Simulation summary

Calculations on the (100) face of Ag2BaInSe4 (No. 121) (3.6 Å thick film) with GGA-PBEsol yield a work function φ of 5.81 eV.
Calculations on In substituting for Zn (site 3 of 6) in Mg2Zn6S7Se (P3m1) (1 in 18) with DD-PBE0 yield a calculated maximum gap around the Fermi energy of 2.130 eV and a calculated E_LUMO − E_HOMO of 0.000 eV.
Calculations on the (100) surface of CrRh8 (I4/mmm) (8.0 Å film) with vdW-DF-C09 yield a DOS near EF (about ±0.2 eV) of 1.245 states/eV per atom.
Calculations on a Ga_Zn center (site 1 of 2) in La4Si5Zn3 (No. 187) (1 of 9 replaced) with PET-OMAD-S (machine-learned potential) yield a substitution energy E_sub of -0.32 eV.
Calculations on an Ir_Li center (3-fold site) in Li2O (No. 62) (with 6.25% iridium) with r²SCAN yield a lattice parameter along the a axis of 5.205 Å, a cell parameter along the b axis of 3.056 Å, a lattice constant c of 6.355 Å, a ⟨dNN⟩ (dopant site, 3-fold coordination) of 2.126 Å and a relative variation of the volume per atom of 10.20 %.
With GGA-PBEsol, we obtain for Au3Zn (No. 187) a ΔEf of -0.09 eV atom⁻¹.
With GGA-PBEsol, we obtain for Ag4AlAu2Cu2 (No. 8) a ΔEf of -0.06 eV atom⁻¹.
Calculations on CoPtNi2 (P4/mmm) with GGA-PBEsol yield a DOS near EF (about ±0.4 eV) of 1.346 states/eV per atom, a spin polarization ratio near the Fermi energy of -60.52 %, a G_VRH of 113.0 GPa, a Young's modulus (Voigt–Reuss–Hill average) of 292.7 GPa, a stiffness matrix element C11 of 340.3 GPa and a stiffness matrix element C12 of 183.2 GPa.
With r²SCAN, we obtain for an In_i⁰ center in AsIn (No. 136) (32-site supercell) a largest atomic shift in the host crystal of 0.362 Å.
Calculations on HfS2SeTeTi (No. 1) with DFT-LDA yield a calculated energy gap of 0.00 eV.
With r²SCAN, we obtain for Cd3Hg2STe4 (No. 160) a ΔEf of -0.43 eV atom⁻¹.
Calculations on a neutral Si vacancy (site 1 of 2) in Ba2ZnSi3 (Fmmm) (24-atom cell) with OFR2 yield a DOS near EF (about ±0.4 eV) of 0.522 states/eV per atom.
With GGA-PBEsol, we obtain for Hg2Mg2SeTe3 (No. 6) a harmonic average of the effective mass of holes over crystal directions of 0.395 m0, a G_VRH of 13.32 GPa, a Young's modulus (Voigt–Reuss–Hill average) of 36.02 GPa, a maximum zone-centre phonon frequency ω_max of the modelled cell of 275.9 cm⁻¹, a mixing enthalpy with respect to Pmn21 MgHgTe2 and Pmn21 MgHgSe2 of -12.69 meV per atom and a Poisson's ratio (Voigt–Reuss–Hill average) of 0.352.
Calculations on the (100) surface of MgTiIrPt (I-4m2) (10.3 Å film) with r²SCAN yield a DOS near EF (about ±0.2 eV) of 0.706 states/eV per atom.
With r²SCAN, we obtain for the (001) face of CaNi4Si2 (No. 136) (5.4 Å thick film) a work function φ of 3.86 eV.
Calculations on Mn4FeRh7Si4 (P-43m) with GGA-PBEsol yield a DOS near EF (about ±0.4 eV) of 0.455 states/eV per atom, a spin polarization ratio near the Fermi energy of 23.05 % and a maximum spin magnetic moment on a single atom of 3.473 μB.
Calculations on the (11-20) surface of Pb3Sn2Se4Te (R3m) (4.3 Å film) with GGA-PBEsol yield a surface energy per unit area of 0.25 J m⁻².
With DFT-LDA, we obtain for a v_Ni⁰ center in Ni2Si3 (No. 194) (40-site supercell) a DOS near EF (about ±0.4 eV) of 0.287 states/eV per atom.
Calculations on AuI5K2 (No. 12) with GGA-PBEsol yield a volume of 41.0 Å³/atom.
With GGA-PBEsol, we obtain for a Cd_Sc center (site 2 of 3) in monoclinic O3Sc2 (1 of 18 replaced) (remark: doubtful: the moment doesn't fit the electron count, so bands are partly filled on this k-mesh) a total magnetic moment per cell of 0.824 μB and a maximum spin magnetic moment on a single atom of 0.160 μB.
With GGA-PBEsol, we obtain for CdGe2O6Zn (No. 15) a G_VRH of 35.79 GPa, a Young's modulus (Voigt–Reuss–Hill average) of 93.95 GPa, a Poisson's ratio (Voigt–Reuss–Hill average) of 0.313, a polycrystalline longitudinal sound velocity of 4.966 km s⁻¹ and a polycrystalline transverse sound velocity of 2.593 km s⁻¹.
Calculations on a v_Ti⁰ center (site 2 of 2) in NbPt12Ti3 (No. 123) (32-site supercell) with r²SCAN yield a DOS near EF (about ±0.4 eV) of 0.481 states/eV per atom.
With r²SCAN, we obtain for Cu3Au-type InPt3 a DOS near EF (about ±0.4 eV) of 0.658 states/eV per atom.
Calculations on a v_F⁰ center in F6Rb2Tc (No. 164) (27 atoms per supercell, pure elements as reference) with GGA-PBEsol yield a ΔEf of 4.67 eV.